First-principles data

Crystal; Space group; System; Method; Remark; low-frequency dielectric constant; lab value
ferroelectric lithium tantalate; -; -; PBEsol; -; 40.4; static permittivity 44 (single crystal, 298 K, at 1 kHz, unclamped, thinned pyroelectric sensor chips, approximate mean, capacitance bridge)
zinc-blende gallium nitride; -; -2.4% uniaxial strain along [110]; PBEsol; -; 10.4; unstrained GaN (zincblende, F-43m): static permittivity 9.3
potassium thioarsenate; I-43m, No. 217; -; PBEsol; -; 8.4; -
magnesium orthotitanate; P-3m1, No. 164; -; PBEsol; -; 9.6; Mg2TiO4 (Fd-3m): static permittivity 16 (ceramic)
anatase titanium dioxide; I41/amd, No. 141; -; PBEsol; -; 48.6; static permittivity 30 (anatase)
Ba2ZrHfO6; P4/mmm; -; PBEsol; -; 53.4; -
MgNbOsAl; F-43m, No. 216; -; N12; doubtful; 58.6; -
ZnSiN2; R3m; -; PBEsol; doubtful; 10.9; -